| crystal | system | functional | result |
|---|---|---|---|
| solid Hf(C7H7)(C5H5) (C7H7 has SMILES C1=CC=C[CH-]C=C1) | molecular crystal, space group Pnma, 4 formula units per primitive cell, hypothetical packing copied from the Zr analogue | rev-vdW-DF2 | Hf-C bond length (avg.) 2.374 Å; shortest intermolecular carbon–hydrogen contact distance 2.54 Å; nearest H–H distance between neighbouring molecules 2.34 Å; nearest C–C distance between neighbouring molecules 3.57 Å |
| solid Hf(C5H5)2(CH6B)2 (CH6B has SMILES [BH3-]C) | molecular crystal, space group Pna21, 4 formula units per primitive cell, hypothetical packing copied from the Zr analogue | rev-vdW-DF2 | Hf-C bond length (avg.) 2.500 Å; Hf-B bond length (avg.) 2.558 Å; shortest intermolecular boron–hydrogen contact distance 2.66 Å; nearest H–H distance between neighbouring molecules 2.14 Å; shortest intermolecular carbon–hydrogen contact distance 2.74 Å |
| solid Hf(C5Me5)(CH6B)3 (CH6B has SMILES [BH3-]C) | molecular crystal, space group P43, 4 formula units per primitive cell, hypothetical packing copied from the Zr analogue | rev-vdW-DF2 | Hf-C bond length (avg.) 2.500 Å; Hf-B bond length (avg.) 2.347 Å; shortest intermolecular boron–hydrogen contact distance 2.80 Å; nearest H–H distance between neighbouring molecules 2.12 Å; shortest intermolecular carbon–hydrogen contact distance 2.89 Å |